vacancy-compensated Sr-doped Hf$_{0.5}$Zr$_{0.5}$O$_{2}$ in the antipolar Pbca structure, 3.12% Sr on cation sites, 1.56% V_O on O sites, polar-phase (111) in-plane lattice, ε$_{∥}$ = +2%, this phase in its lowest-energy epitaxial orientation, single quasirandom Zr$_{16}$Hf$_{15}$SrO$_{63}$ supercell by r2SCAN+rVV10 => effective coordination number of O 3.3, average first-shell bond length of O 2.150 Å
monoclinic HfO$_{2}$(001) after fluorination, with 7.6 F atoms/nm² in bridge sites, surface Hf atom (bonded to 4 O and 2 F, and to Cl of the adsorbate; 1.1 Å below the adsorbate-free surface's top heavy atom) beside intact adsorbed Cl2, at a coverage of 0.95/nm² by r2SCAN+rVV10 (remark: one of several forms of this termination; the surface is metastable, as it has a lower form) => shortest Hf-O bond distance 1.95 Å, longest Hf-O bond distance 2.20 Å, shortest Hf-F bond distance 2.10 Å, longest Hf-F bond distance 2.13 Å, surface–adsorbate Hf–Cl bond length 2.74 Å
single oxygen vacancy with an added SH unit near the amorphous Al$_{2}$O$_{3}$/amorphous InGaZnO$_{4}$ heterointerface, z = 0.2 Å into amorphous InGaZnO$_{4}$, with z = 0 at interface 1 by HSE06 (remark: one site in one model; the passivant doesn't stay bonded at the defect) => total spin magnetisation in charge state +5 0.00 μ_B
H$_{3}$PO$_{4}$ + Sn(OH)$_{3}$(NHSnF$_{3}$) → SnF$_{3}$(OP(O)(OH)$_{2}$) + Sn(OH)$_{3}$(NH$_{2}$) in water, 1 mol dm⁻³ in pure water, undissociated forms, no explicit solvent by LC-ωPBE-D3(BJ)/SMD//B3LYP-D4 (remark: checked against only a few measurements) => ΔG$_{rxn}$ at 25 °C 12.6 kJ/mol
gaseous In(dmae), name: (2-dimethylaminoethoxo)indium by G0W0@ωB97X-D3(BJ)//ωB97X-D3(BJ) (remark: not checked against measurements) => E$_{B}$ of occupied level 14 (numbered from the HOMO, degenerate levels grouped) 21.0 eV, E$_{B}$ of occupied level 15 (numbered from the HOMO, degenerate levels grouped) 23.2 eV, E$_{B}$ of occupied level 16 (numbered from the HOMO, degenerate levels grouped) 23.6 eV, E$_{B}$ of occupied level 17 (numbered from the HOMO, degenerate levels grouped) 23.8 eV, E$_{B}$ of occupied level 18 (numbered from the HOMO, degenerate levels grouped) 28.7 eV, E$_{B}$ of occupied level 19 (numbered from the HOMO, degenerate levels grouped) 29.4 eV
amorphous InGaZnO_x (In/Ga/Zn molar ratio 3/2/1), O atom (bonded to 4 In; 3.24 Å from the defect) at interstitial H (charge -1; as H on metal; nearest metals In at 1.8 Å, Zn at 2.1 Å, Ga at 2.7 Å, Zn at 3.1 Å and Ga at 3.5 Å) by LAK on r2SCAN geometries (remark: such values missed their lab check; a learned potential made the glass; usually not the lowest form at this charge) => nuclear quadrupole coupling constant C_Q of ¹⁷O -1.60 MHz
a-SiOₓ with x = 1.75 and one extra Co atom, charge q = +1, average of all cells by DD-PBE0 on r2SCAN geometries (remark: not checked against measurements; the glass is a bond-switching model) => effective migration barrier over 10 Å, measured from the lowest site 0.80 eV
Ge substituting for Ti in amorphous TiB$_{2}$, averaged over the different sites by RPBE on r2SCAN geometries (remark: not checked against measurements; a learned potential made the glass; some hops end in hardly any well; other atoms move most in some hops; some hops differ from the host atom's; sites were chosen for an easy hop of the host's atom) => vacancy-mechanism activation energy referenced to Ti self-diffusion, ΔE$_{m}$ − E$_{b}$ with E$_{b}$ positive for attraction -0.93 eV
formation of [B(C$_{6}$H$_{5}$O$_{7}$)(OH)]⁻ and 3 H$_{2}$O from [B(OH)$_{4}$]⁻ and C$_{6}$H$_{8}$O$_{7}$ in water, ligand, in any protonation state: citrate by DLPNO-CCSD(T)/CBS//B3LYP-D4 plus ωB97M-V/SMD solvation with no outer waters (remark: not checked against measurements, and ωB97M-V/SMD's mean absolute error on binding constants is 9.3 log units) => log K at 25 °C 16.2
4H-carborundum, Au replacing Si, 4H polytype, charge +1, spin 1, on the hexagonal site of Si, about Cs symmetry, nucleus: C with 3 Si at 1.86 Å and 1 Au at 2.14 Å, with the most spin by DD-PBE0 on HSE06 geometries (remark: the ground state is unsure) => isotropic ¹³C hyperfine coupling constant 19.6 MHz, ¹³C anisotropic hyperfine parameter b (A∥ = a + 2b) 16.3 MHz, integrated spin magnetization in the atom's Voronoi volume 0.369 electrons
Hf$_{0.5}$Zr$_{0.5}$O$_{2}$:Mg (Pca2₁, 6.25% cation-site substitution, 3.12% of O sites vacant for charge balance), polar-phase (111) in-plane lattice, ε$_{∥}$ = +2%, this phase in its lowest-energy epitaxial orientation, single quasirandom Hf$_{15}$Zr$_{15}$Mg$_{2}$O$_{62}$ supercell by r2SCAN+rVV10 => effective coordination number of Mg 4.9, average first-shell bond length of Mg 2.062 Å, effective coordination number of Hf 6.6, average first-shell bond length of Hf 2.133 Å, effective coordination number of Zr 6.5, average first-shell bond length of Zr 2.151 Å
adsorbate-free Ir(111), C atom (in C10H9Co2O4; bonded to O and Co, and to Ir of the surface; one of 2 alike) of reacted dicobalt hexacarbonyl tert-butylacetylene (split into C10H9Co2O4 (on Ir), 2 × CO (on Ir) and H (on Ir)), at a coverage of 0.63/nm² by r2SCAN on r2SCAN+rVV10 geometries (remark: other products may be lower) => ground-state Bader charge of C 0.86 e, Bader charge of C with the core hole (hole charge included) 0.18 e, change in adsorbate Bader electron population from the ground state to the core-hole state (overestimates electron transfer) 1.04
cleavage of Si-O in Si(C$_{6}$H$_{5}$)(OH)$_{2}$-OSiH$_{3}$ by H$_{3}$PO$_{4}$ in water, Si(C$_{6}$H$_{5}$)(OH)$_{2}$-OSiH$_{3}$ being a cluster model of either a low-k film or a silane monolayer, plus 3 explicit H2O, etchant conc. 1 M, proceeding associatively by PBE0-D3(BJ)/SMD//B3LYP-D4 (remark: this method missed its lab check) => activation free energy at 25 °C (largest rise from the reactants or any earlier minimum) 67.0 kJ/mol, base-10 logarithm of the per-bond Eyring rate in s⁻¹ at 25 °C and an etchant concentration of 1 mol L⁻¹ 1.1
gas-phase dissociative ionization e⁻ + SbMe2(OiPr) → SbMe2 + OiPr⁺ (rearranged) + 2 e⁻ by CCSD(T)//ωB97X-D3(BJ) (remark: not checked against measurements) => thermochemical threshold E$_{th}$(0 K) 8.81 eV
HfZrO4 (space group Pc), C on O's site next to W on Hf's site, polar orthorhombic phase, Hf and Zr in alternate (001) planes, charge +1, spin 1/2, on the O site with 2 Hf and 1 Zr at a mean 2.11 Å, about C1 symmetry, nucleus: O with 1 W at 2.07 Å, 1 Hf at 2.08 Å and 1 Zr at 2.22 Å, 2.6 Å from the atom with the most spin by r2SCAN on HSE06 geometries (remark: this charge is never the stable one) => ¹⁷O C$_{Q}$ -2.82 MHz, integrated spin magnetization in the atom's Voronoi volume 0.073 electrons
reaction CH3* → CH2* + H* on Si-terminated CoSi2(111) precovered with 5.4 CH3 per nm², 1.12 nm² surface supercell by harmonic transition-state theory on RPBE//rev-vdW-DF2 (remark: the surface itself rearranges; counts from the reactant's rearranged layer) => log10 k$_{b}$ (s⁻¹ per site, unit coverages) at 300 °C 7.5